DFT results

1. amorphous ternary oxide containing gallium and zinc in a mole ratio of 1 to 5, Ga atom (bonded to 4 O at 1.83 to 1.90 Å), defect-free, melt-quenched sample 1: DFT (r2SCAN) (remark: such values missed their lab check; a learned potential made the glass) ⁷¹Ga C_Q 22.2 MHz, quadrupole asymmetry parameter η 0.21
2. gaseous Se(NH2)2⁻, doublet, anion of: diamidoselenium: ωB97X-D3(BJ) (remark: the ion is at best metastable) zero-point vibrational energy 1.336 eV, smallest harmonic wavenumber 166 cm⁻¹, highest harmonic frequency ω_max 3564 cm⁻¹
3. bare Ru(10-10), surface Ru atom (bonded to 12 Ru; 3.0 Å below the surface's top heavy atom; one of 8 alike): RPBE ΔSCF on r2SCAN+rVV10 geometries Ru 3d5/2 core-level binding energy relative to EF (calibrated against one experimental peak) 280.07 eV, Ru 3d5/2 chemical shift referenced to the substrate's own Ru 3d5/2 line 0.08 eV
4. FSG dielectric (SiOF) with [F] = 7 at.% (Si36F8O68), reaction Si-F + HBr → Si-Br + HF of one molecule with one Si-F bond, cleavage of one typical 1.57 Å bond between the attacked Si (bonded to 1 F, 3 O) and F (bonded to 1 Si): r2SCAN+rVV10 (remark: the glass is a bond-switching model) ΔZPE of the pre-reaction complex (vs. free molecule + bare glass) 0.03 eV, ZPE correction to the TS energy (relative to the gas-phase molecule and the empty glass) -0.01 eV, zero-point contribution to the reaction energy (referenced to the isolated molecule and the empty glass, by-product in the gas phase) 0.04 eV
5. RuSi in Pm-3m, Cl_i: DFT (r2SCAN) (remark: not checked against measurements; may not be converged with the cell's size) formation energy above that of the most favorable Cl site, at the Ru-rich extreme where the formation energy of a native defect falls to zero 4.79 eV, formation energy above that of the most favorable Cl site, at the Si-rich extreme where the formation energy of a native defect falls to zero 4.47 eV, E_f − E_f,min for Cl sites at mid-range chemical potentials 4.42 eV
6. a free-standing (110) film of 8 cation layers cut from monoclinic (P21/c) ZrO2, with 1 H2O taken up on each face per 39 Å² cell: r2SCAN on r2SCAN+rVV10 geometries (remark: not checked against measurements) E_form from bulk monoclinic P21/c and free molecular H2O at 0 K 224.3 meV per cation
7. Ca-alloyed SrTiO3 perovskite with 7 Ca on the Sr sublattice per 8 formula units, 1 SQS cell, unstressed, sp. gr. Pm, apc ≤ bpc ≤ cpc: DFT (PBEsol) (remark: not checked against measurements) lattice constant a 3.808 Å, b 3.821 Å, unit-cell edge length c 3.822 Å, V/Z 55.60 Å^3, average bond angle at the anions bridging octahedra 155.3 deg, maximum angular distortion of the unit cell from 90° 0.8 deg
8. excess Mg atom in non-crystalline InGaZnO4, for q = +2, averaged over cells with only the lowest-energy site of each counted: DFT (r2SCAN) (remark: this method missed its lab check; a learned potential made the glass) distance between Mg and the closest atom 1.98 Å